Calculated properties

Cu$_2$GaAlO$_4$ in P-3m1, #164 (+3% equibiaxial strain in (0001)) was studied in PBEsol, where its atomic volume equals 11.1 Å^3/atom.

cubic Y$_2$O$_3$ (+1.2% equibiaxial strain in (001)) was studied in r2SCAN, where its CBM effective mass equals 0.54 m_e.